DFT results

We ran r²SCAN+U+rVV10 on MnSn2I6 in P-31m and found that its largest atomic moment is 4.64 μB, its magnetisation is 0.00 T and its lead of parallel spins over the best other order is -1 meV per magnetic atom.